formula	symmetry	theory	remark	result
Sc₂ZnSnO₆	No. 146	r2SCAN+D3(BJ)	without LO-TO splitting	highest-frequency Γ mode without LO–TO splitting 657 1/cm
Cu₇Sn	No. 225	HSE12	-	computed E_gap 0.00 eV